Calculated properties

Compound & Space group & Case & Method & Remark & Specific surface energy [J/m²] \\
\hline
Rh2Pt7 & P-31m & (10-10) surface, 12.4 Å film & HSE06 & doubtful: it includes the strain energy of another functional's geometry & 2.06 \\
Cd2 O1 Se1 (110) & I4̄2d & 5.9 Å film & HISS & doubtful: it includes the strain energy of another functional's geometry & 0.51 \\
Ac1 At3 (0001) & P6₃/m & 9.8 Å film & sX-LDA & doubtful: it includes the strain energy of another functional's geometry & 0.33 \\
Ge4 Pd2 Pt1 (112̄0) & R3̄m & 9.8 Å film & PBEsol & - & 1.07 \\
AlB2-type BaGa₂ (112̄0) & - & 17.5 Å film & PET-OMAD-S (machine-learned potential) & - & 0.70 \\
Co3 Fe1 Sc2 (101̄0) & P6₃/mmc & 8.4 Å film & PET-OMat-S (machine-learned potential) & - & 1.78 \\
Ge1 Y1 (001) & I4₁/amd & 10.6 Å film & HSE06 & doubtful: it includes the strain energy of another functional's geometry & 0.98 \\
TiTa & P4/nmm & (001) surface, 6.4 Å film & LDA & doubtful: it includes the strain energy of another functional's geometry & 1.76 \\
Al2 Ba1 Zn1 (112̄0) & R3̄m & 4.3 Å film & HSE06 & doubtful: it includes the strain energy of another functional's geometry & 0.66 \\
B1 Ga1 Mn1 (110) & Cmmm & 8.3 Å film & PBEsol & - & 2.28 \\
Ba6 Ir1 Pt1 (112̄0) & R3̄ & 11.4 Å film & PET-OMat-S (machine-learned potential) & - & 0.35 \\
Zn3 Zr2 (100) & Fdd2 & 4.6 Å film & HSE12s & doubtful: it includes the strain energy of another functional's geometry & 1.54 \\
Fe2 Mo1 Pt3 (110) & P4/mmm & 3.8 Å film & HSEsol & doubtful: it includes the strain energy of another functional's geometry & 2.51 \\
Co1 Ir2 Ru1 (110) & P4/mmm & 7.5 Å film & BLYP & doubtful: it includes the strain energy of another functional's geometry & 2.31 \\
Au8 Ir1 (110) & I4/mmm & 18.2 Å film & PET-MAD-S 1.6 (machine-learned potential) & - & 1.14 \\
Ru1 V1 W1 (100) & P4/nmm & 7.6 Å film & PBEsol & - & 3.36 \\
AlB2-type VB2 & P6/mmm & (10-11) surface, 11.7 Å film & r2SCAN & - & 2.15 \\
CaMg2Cu2 & C2/m & (010) surface, 8.1 Å film & MS-B86bl & doubtful: it includes the strain energy of another functional's geometry & 0.87 \\
Ta3Ru & Fm-3m & (110) surface, 9.0 Å film & r2SCAN+SOC & doubtful: it includes the strain energy of another functional's geometry & 2.77 \\
Ga2 O1 Y4 (100) & I4/mmm & 11.2 Å film & MACE-MPA-0 (machine-learned potential) & - & 0.94 \\
Ba1 Pt1 Sr1 (112̄0) & P3m1 & 8.8 Å film & r2SCAN+D3(BJ) & - & 0.65 \\
Au1 In2 Pd8 (001) & Immm & 12.0 Å film & r2SCAN & - & 1.52 \\
Co2MoSi3 & R3m & (11-20) surface, 9.5 Å film & r2SCAN & doubtful: it includes the strain energy of another functional's geometry & 2.33 \\
Pb2SnSSe2 & Imm2 & (100) surface, 4.2 Å film & PET-MAD-S 1.6 (machine-learned potential) & - & 0.19 \\
Fe2Ge & P-62m & (10-10) surface, 5.7 Å film & r2SCAN & - & 1.60 \\
Al1 Pt5 (110) & P4/mmm & 9.8 Å film & LDA+SOC & doubtful: it includes the strain energy of another functional's geometry & 2.25 \\
Au4 Ni1 (100) & I4/m & 9.5 Å film & MACE-MPA-0 (machine-learned potential) & - & 1.14 \\
Au1 Ba2 Se1 (001) & Pmmn & 9.4 Å film & SOGGA & doubtful: it includes the strain energy of another functional's geometry & 0.59 \\
Pd1 Zn3 (100) & I4/mmm & 7.5 Å film & HSE06 & doubtful: it includes the strain energy of another functional's geometry & 1.21 \\
Cu2 Ga1 Pt1 Sc4 (101̄0) & R3̄m & 6.6 Å film & PET-OMAD-S (machine-learned potential) & - & 1.52 \\
Cu1 Mg6 Pd2 (112̄0) & P3̄m1 & 9.1 Å film & vdW-DF3-opt2 & doubtful: it includes the strain energy of another functional's geometry & 0.94 \\
In4 Sb1 Te3 (100) & I4/mmm & 9.2 Å film & HSE06 & doubtful: it includes the strain energy of another functional's geometry & 0.24 \\